Crystal  Functional  Si 2p CLS (right atom) [eV]
F–Si–Si–Br surface dimer under +2% strain  VASP (PBE, half hole)  0.58